At the r2SCAN+rVV10 level, Ba<sub>2</sub>BeP<sub>2</sub> (space group Ibam, no. 72) (at a temperature of 600 K) shows a cubic anharmonic force as a percentage of the harmonic force at classical thermal displacements of 28, a Γ<sub>4ph</sub> as a percentage of Γ<sub>total</sub> for heat-carrying phonons of 13 and a percentage of lattice thermal conductivity from wave-like tunnelling of 10.

At the r2SCAN with spin–orbit coupling level, valence-band holes in BaYAuTe<sub>2</sub>Se (space group Cmcm, no. 63) (remark: The undoped crystal's own electrons and holes change the coefficient by 10 μV/K or more up to 10¹⁸ per cm³ at 900 K, and the second set's often at heavier doping and lower temperature too. Those values hang on the gap, and on giving electrons and holes the same relaxation time. r2SCAN usually makes a gap too narrow. HSE06 gives these bands a gap of 1.18 eV) shows a Seebeck coefficient α for a doping density of 1e+18/cm³ at 900 K of 500 μV K⁻¹, a Seebeck coefficient α for a doping density of 1e+19/cm³ at 900 K of 359 μV K⁻¹, a Seebeck coefficient α for a doping density of 1e+20/cm³ at 900 K of 187 μV K⁻¹ and a Seebeck coefficient α for a doping density of 1e+21/cm³ at 900 K of 77 μV K⁻¹.